Within rev-vdW-DF2, BH$_{3}$ adsorbed on the (0001) face of ruthenium with an existing adlayer of 2.5 acac/nm² (1.59 nm² cell, acac: acetylacetonate) is found to have a net Bader charge on the adsorbate of -0.31 e, a work function change on adsorption of -0.04 eV and a highest harmonic wavenumber of the adsorbate of 1952 cm-1. Within rev-vdW-DF2, SiH2N(C(CH3)(NCH3))(CH3) adsorbed on Ir(111) is found to have a net Bader charge on the adsorbate of 0.25 e, a work function change on adsorption (one adsorbate per 1.03 nm²) of -1.32 eV and a highest harmonic wavenumber of the adsorbate of 3041 cm-1. AlMe2Cl adsorbed on α-cristobalite SiO2(101) with 4.9 Si-CH3 per nm² (molecular adsorbate, areal density 0.61 nm⁻²) was studied in r²SCAN+rVV10, where its net Bader charge on the adsorbate equals 0.03 e and its vacuum level shift on adsorption equals 0.54 eV. Within r²SCAN+rVV10, W(CO)$_{6}$ adsorbate on a clean NiSi(010) substrate, space group Pnma (No. 62, standard setting), b shortest (molecular adsorbate, areal density 0.89 nm⁻²) (remark: the thin slab distorts; the surface is metastable, as it has a lower form; a bond of the surface opens) is found to have a net Bader charge on the adsorbate of -2.28 e and a work function change on adsorption of 0.32 eV. SiI$_{2}$CH$_{2}$CHCH$_{2}$ on the Si-terminated (111) surface of CoSi$_{2}$ was studied in rev-vdW-DF2, where its net Bader charge on the adsorbate equals -0.65 e, its work function change on adsorption (one adsorbate per 1.12 nm²) equals -0.30 eV and its highest harmonic wavenumber of the adsorbate equals 3017 cm-1. HBr adsorbed on Mo(110) already carrying 3.6 Br adatoms per square nanometre (simulation cell of 1.12 nm² in the surface plane) was studied in rev-vdW-DF2, where its net Bader charge on the adsorbate equals -0.08 e, its work function change on adsorption equals -0.27 eV and its highest harmonic wavenumber of the adsorbate equals 1831 cm-1. CO$_{2}$ adsorbed on monolayer MoS$_{2}$ (freestanding) (molecular adsorbate, areal density 0.72 nm⁻²) was studied in r²SCAN+rVV10, where its net Bader charge on the adsorbate equals -0.02 e and its vacuum level shift on adsorption equals -0.01 eV. Within r²SCAN+rVV10, 1,3-dimethylimidazol-2-ylidene adsorbed on Si(100)-(2×1), with one H on each dimer atom (molecular adsorbate, areal density 0.85 nm⁻²) is found to have a net Bader charge on the adsorbate of 0.04 e and a vacuum level shift on adsorption of -0.97 eV. surface-bound SiClCH3 on PtSi (011) in the b < a < c axis setting, Si-terminated was studied in rev-vdW-DF2, where its net Bader charge on the adsorbate equals 0.34 e, its work function change on adsorption (one adsorbate per 1.58 nm²) equals -0.02 eV and its highest harmonic wavenumber of the adsorbate equals 3031 cm-1. Rh(acac)3 adsorbed on Rh(111) precovered with 1.3 acac per nm² (1.57 nm² cell, acac: acetylacetonate) was studied in rev-vdW-DF2, where its net Bader charge on the adsorbate equals -0.78 e, its work function change on adsorption equals -0.97 eV and its highest harmonic wavenumber of the adsorbate equals 3110 cm-1. Co(EtCp)2 adsorbed on Al/Co-terminated CoAl(110) precovered with 1.9 CH3CH(CH2)CH3 per nm² (simulation cell of 1.6 nm² in the surface plane) was studied in rev-vdW-DF2 (remark: the program warned about an electronic state), where its net Bader charge on the adsorbate equals -0.26 e, its work function change on adsorption equals -0.69 eV and its highest harmonic wavenumber of the adsorbate equals 3148 cm-1. H$_{2}$S/Cu(111), clean surface (molecular adsorbate, areal density 1.14 nm⁻²) was studied in r²SCAN+rVV10, where its net Bader charge on the adsorbate equals 0.10 e and its work function change on adsorption equals -0.72 eV.